r2SCAN+rVV10 run on clean W(110), reaction Hf(NMe2)4 → C8H23HfN4* + H* (by C-H scission; Hf(NMe2)4 = tetrakis(dimethylamido)hafnium) at a full inhibitor layer of butyl(dimethylamino)dimethylsilane (bound by SiMe2(nBu)(NMe2) → SiC8H20N* + ½ H2; 2.0 per nm²), 1.48 nm² cell (remark: an unconfirmed saddle; the inhibitors move aside, over an unknown barrier) finished: Bader partial charge on the reacting W atom in the transition-state structure = 0.22 e, Bader partial charge on the reacting C atom in the transition-state structure = 0.25 e, Bader partial charge on the reacting H atom in the transition-state structure = -0.23 e